Calculated properties

We ran LC-ωPBE-D3(BJ)/SMD//B3LYP-D4 on the aqueous cleavage of the Ga-As bond of Ga(OH)2(H2O)-AsH2 (a cluster model of GaAs) by water (4 further explicit waters, in pure water, hydrolysis) (remark: this method missed its lab check; in ωB97M-V/SMD it lies below a neighboring minimum, so is no barrier from that side; includes the metal's uptake of water; the metal may hold too few waters) and found that its free energy of the second transition state (Ga–As bond breaking) relative to the isolated reactants at 25 °C is 19.0 kJ/mol. We ran PBE0-D3(BJ)/SMD//B3LYP-D4 on Si-N bond breaking by HF2⁻(aq) in SiCN modeled as a Si(NH2)3-N(CH3)SiH3 cluster (3 further explicit waters, etchant at 1 mol/L, associative path) (remark: this method missed its lab check; in ωB97M-V/SMD it lies below a neighboring minimum, so is no barrier from that side) and found that its ΔG of TS2 vs. separated reactants (H transfer, 25 °C) is 37.5 kJ/mol and its TS3 free energy referenced to the free reactants (H transfer, 25 °C) is 39.9 kJ/mol. We ran LC-ωPBE-D3(BJ)/SMD//B3LYP-D4 on Si–N bond scission by water in the aqueous phase for silicon oxynitride modeled as the Si(OSiH3)2(OH)-NHSiH3 cluster (3 further explicit waters, in pure water, associative path) (remark: this method missed its lab check; in ωB97M-V/SMD it lies below a neighboring minimum, so is no barrier from that side) and found that its ΔG of TS2 vs. separated reactants (H transfer, 25 °C) is 75.5 kJ/mol, its TS3 free energy referenced to the free reactants (H transfer, 25 °C) is 75.6 kJ/mol and its relative Gibbs energy of TS4 (Si-N bond breaking, 25 °C, separated reactants set to zero) is 27.9 kJ/mol. When Si-H oxidation of Si(OH)3-H by HO2⁻(aq) (3 further explicit waters, etchant at 1 mol/L, multistep oxidation) is calculated with ωB97M-V/SMD//B3LYP-D4 (remark: this method missed its lab check; probably too high, as this functional overestimates saddles with a long O-O bond), the Gibbs free energy change from the separate reactants to transition state 2 (O–H bond formation, Si–H and O–O bond rupture, H transfer) at 25 °C is 55.7 kJ/mol. When Si-O bond breaking by acid hydrolysis (H3O⁺, aqueous) in the Si(OH)2F-OSiH3 cluster model of SiO2 (6 further explicit waters, etchant at 1 mol/L, associative path) is calculated with PBE0-D3(BJ)/SMD//B3LYP-D4 (remark: this method missed its lab check; in ωB97M-V/SMD it lies below a neighboring minimum, so is no barrier from that side; probably too high, as the hydronium must stay beside the bond), the ΔG of TS2 vs. separated reactants (H transfer, 25 °C) is 58.9 kJ/mol and the Gibbs free energy of TS3 (2 H transfers) relative to the separated reactants at 25 °C is 62.4 kJ/mol. We ran PBE0-D3(BJ)/SMD//B3LYP-D4 on the aqueous cleavage of the Si-N bond of Si(NHSiH3)3-NH2 (a cluster model of silicon nitride) by water (3 further explicit waters, in pure water, associative path) (remark: this method missed its lab check; in ωB97M-V/SMD it lies below a neighboring minimum, so is no barrier from that side) and found that its free energy of the second transition state (Si–N bond breaking) relative to the isolated reactants at 25 °C is 6.9 kJ/mol. When Mo-O bond breaking by H2PO4⁻(aq) in MoO3 modeled as a MoO2(OH)-OMoO2OH cluster (3 further explicit waters, etchant at 1 mol/L, a path on which the metal first binds the new group) is calculated with ωB97M-V/SMD//B3LYP-D4 (remark: this method missed its lab check; the vibrations don't confirm a saddle; includes the metal's uptake of water; the metal may hold too few waters; forms with a further bridge, which can be much lower, were left out), the free energy of the second transition state (Mo–O bond breaking) relative to the isolated reactants at 25 °C is -3.5 kJ/mol. When the aqueous cleavage of the Si-O bond of Si(OH)2-O in the ring Si(OH)2O(Si(OH)2O)3 (a cluster model of SiO2) by HF (3 further explicit waters, etchant at 1 mol/L, associative path) is calculated with ωB97M-V/C-PCM//B3LYP-D4 (remark: this method missed its lab check; in ωB97M-V/SMD it lies below a neighboring minimum, so is no barrier from that side), the ΔG of TS2 vs. separated reactants (H transfer, 25 °C) is 32.9 kJ/mol and the TS3 free energy referenced to the free reactants (H transfer, 25 °C) is 36.2 kJ/mol. We ran LC-ωPBE-D3(BJ)/SMD//B3LYP-D4 on the cleavage of the silicon–chlorine bond by aqueous F⁻ on a halogen-etched silicon surface modeled as a Si(SiH3)3–Cl cluster (2 further explicit waters, etchant at 1 mol/L, associative path) (remark: this method missed its lab check; no saddle was found, so a constrained structure stands in for it) and found that its free energy of the second transition state (Si–Cl bond breaking) relative to the isolated reactants at 25 °C is 17.2 kJ/mol. When the aqueous cleavage of the Si-N bond of Si(NH2)2(OH)-NHSiH3 (a cluster model of silicon nitride) by HF with acetic acid (3 further explicit waters, etchant at 1 mol/L, its parts already together, associative path) is calculated with LC-ωPBE-D3(BJ)/SMD//B3LYP-D4 (remark: this method missed its lab check; in ωB97M-V/SMD it lies below a neighboring minimum, so is no barrier from that side), the ΔG of TS2 vs. separated reactants (H transfer, 25 °C) is -51.2 kJ/mol. When the aqueous cleavage of the Si-N bond of Si(SiH3)(NH2)2-NHSiH3 (a cluster model of silicon-rich nitride) by acid hydrolysis with H3O⁺ (3 further explicit waters, etchant at 1 mol/L, associative path) is calculated with LC-ωPBE-D3(BJ)/SMD//B3LYP-D4 (remark: this method missed its lab check; in ωB97M-V/SMD it lies below a neighboring minimum, so is no barrier from that side), the ΔG of TS2 vs. separated reactants (H transfer, 25 °C) is -12.6 kJ/mol and the TS3 free energy referenced to the free reactants (H transfer, 25 °C) is -1.3 kJ/mol. We ran ωB97M-V/SMD//B3LYP-D4 on Si–N bond cleavage by aqueous OH⁻ in the silicon nitride cluster model Si(NHSiH3)2(NH2)-NH2 (3 further explicit waters, etchant at 1 mol/L, associative path) (remark: this method missed its lab check; in ωB97M-V/SMD it lies below a neighboring minimum, so is no barrier from that side) and found that its ΔG of TS2 vs. separated reactants (H transfer, 25 °C) is 38.5 kJ/mol and its free energy of the third transition state (Si-N bond breaking) with respect to the isolated reactants at 25 °C is 12.3 kJ/mol. When the aqueous cleavage of the B-O bond of B(OH)2-OSi(OH)3 (a cluster model of borosilicate glass) by HF with HCl (3 further explicit waters, etchant at 1 mol/L, its parts already together, associative path) is calculated with ωB97M-V/SMD//B3LYP-D4 (remark: this method missed its lab check; in ωB97M-V/SMD it lies below a neighboring minimum, so is no barrier from that side), the ΔG of TS2 vs. separated reactants (H transfer, 25 °C) is 19.7 kJ/mol. When the attack of aqueous HF2⁻ on SiGe beneath its native oxide (modeled by the Si(OSiH3)(GeH3)2-GeH3 cluster) with rupture of the Si–Ge bond (3 further explicit waters, etchant at 1 mol/L, associative path) is calculated with r2SCAN-D4/SMD//B3LYP-D4 (remark: this method missed its lab check; no saddle was found, so a constrained structure stands in for it), the free energy of the second transition state (Si–Ge bond breaking) relative to the isolated reactants at 25 °C is 62.1 kJ/mol. When the aqueous cleavage of the Si-O bond of Si(OSiH3)2F-OSiH3 (a cluster model of SiO2) by HF with H3PO4 (3 further explicit waters, etchant at 1 mol/L, its parts already together, associative path) is calculated with ωB97M-V/SMD//B3LYP-D4 (remark: this method missed its lab check; in ωB97M-V/SMD it lies below a neighboring minimum, so is no barrier from that side), the ΔG of TS2 vs. separated reactants (H transfer, 25 °C) is 46.4 kJ/mol. We ran r2SCAN-D4/SMD//B3LYP-D4 on the aqueous cleavage of the Ga-P bond of Ga(OH)2(H2O)-PH2 (a cluster model of GaP) by water (6 further explicit waters, in pure water, hydrolysis) (remark: this method missed its lab check; in ωB97M-V/SMD it lies below a neighboring minimum, so is no barrier from that side; includes the metal's uptake of water; the metal may hold too few waters) and found that its free energy of the second transition state (Ga–P bond breaking) relative to the isolated reactants at 25 °C is -4.6 kJ/mol. We ran ωB97M-V/SMD//B3LYP-D4 on the aqueous reaction of water with the InP model cluster In(OH)2(H2O)-PH2 that breaks the In–P bond (3 further explicit waters, in pure water, hydrolysis) (remark: this method missed its lab check; no saddle was found, so a constrained structure stands in for it; includes the metal's uptake of water; the metal may hold too few waters) and found that its free energy of the second transition state (In–P bond breaking) relative to the isolated reactants at 25 °C is 98.4 kJ/mol. We ran PBE0-D3(BJ)/SMD//B3LYP-D4 on Si-O bond breaking by HF(aq) in a cluster model of HSQ (SiH(OH)2-OSiH3) (3 further explicit waters, etchant at 1 mol/L, associative path) (remark: this method missed its lab check; in ωB97M-V/SMD it lies below a neighboring minimum, so is no barrier from that side) and found that its ΔG of TS2 vs. separated reactants (H transfer, 25 °C) is 37.5 kJ/mol and its free energy of the third transition state (Si-O bond breaking) with respect to the isolated reactants at 25 °C is 38.5 kJ/mol. We ran ωB97M-V/SMD//B3LYP-D4 on the wet-etch step in which H2SO4 in water breaks the Mo-O bond of the MoO3 cluster model MoO2(OH)-OMoO2OH (3 further explicit waters, etchant at 1 mol/L, its parts already together, a path on which the metal first binds the new group) (remark: this method missed its lab check; no saddle was found, so a constrained structure stands in for it; in ωB97M-V/SMD it lies below a neighboring minimum, so is no barrier from that side; includes the metal's uptake of water; the metal may hold too few waters; forms with a further bridge, which can be much lower, were left out) and found that its free energy of the second transition state (Mo–O bond breaking) relative to the isolated reactants at 25 °C is 37.5 kJ/mol. We ran ωB97M-V/SMD//B3LYP-D4 on aqueous-phase Si–N bond scission via acidic hydrolysis with H3O⁺ at the Si(OH)2-NH site of a Si(OH)2NH(SiH2NH) ring cluster representing silicon nitride (3 further explicit waters, etchant at 1 mol/L, associative path) (remark: this method missed its lab check; in ωB97M-V/SMD it lies below a neighboring minimum, so is no barrier from that side) and found that its G_rel of transition state 2 (H transfer and Si–N bond rupture, 25 °C, zero at the isolated reactants) is -30.4 kJ/mol. We ran ωB97M-V/SMD//B3LYP-D4 on hydrolysis of Si(OH)3–OSiF3 (a cluster mimicking SiO2) at the Si–O bond promoted by H3PO4(aq) (3 further explicit waters, etchant at 1 mol/L, associative path) (remark: this method missed its lab check; in ωB97M-V/SMD it lies below a neighboring minimum, so is no barrier from that side) and found that its ΔG of TS2 vs. separated reactants (H transfer, 25 °C) is 58.5 kJ/mol. When the aqueous cleavage of the Si-O bond of SiF3-OB(OH)3⁻ (a cluster model of borosilicate glass) by water (3 further explicit waters, in pure water, associative path) is calculated with ωB97M-V/SMD//B3LYP-D4 (remark: this method missed its lab check; in ωB97M-V/SMD it lies below a neighboring minimum, so is no barrier from that side), the ΔG of TS2 vs. separated reactants (H transfer, 25 °C) is 19.0 kJ/mol. When hydrolytic Si–N scission by the acid H3O⁺(aq) in a Si(NHSiH3)F2-NHSiH3 cluster representing silicon nitride (3 further explicit waters, etchant at 1 mol/L, associative path) is calculated with LC-ωPBE-D3(BJ)/SMD//B3LYP-D4 (remark: this method missed its lab check; in ωB97M-V/SMD it lies below a neighboring minimum, so is no barrier from that side), the ΔG of TS2 vs. separated reactants (H transfer, 25 °C) is 17.4 kJ/mol. When silicon nitride Si-N scission by OH⁻ with N(CH3)4⁺ (aqueous, cluster model Si(NH2)3-NH2) (3 further explicit waters, etchant at 1 mol/L, its parts already together, associative path) is calculated with LC-ωPBE-D3(BJ)/SMD//B3LYP-D4 (remark: this method missed its lab check; in ωB97M-V/SMD it lies below a neighboring minimum, so is no barrier from that side), the ΔG of TS2 vs. separated reactants (H transfer, 25 °C) is 42.3 kJ/mol.